First-principles data

| Compound | Symmetry | Case | Theory | Result |
|---|---|---|---|---|
| Sr$_3$RuIO$_9$ | #148 | - | r2SCAN | density ρ 5.37 g/cm3; E$_{coh}$ 4.62 eV atom⁻¹ |
| ZrMnAs$_2$ | #164 | (01-12) facet | r2SCAN | vacuum work function 4.81 eV |